First-principles data

When the reaction CCHCC* → CHC* + C2* on Ir(100) is calculated with r2SCAN+rVV10//rev-vdW-DF2 (remark: the same calculation in rev-vdW-DF2 missed its lab check), the reaction barrier measured from the adsorbed reactant is 1.50 eV.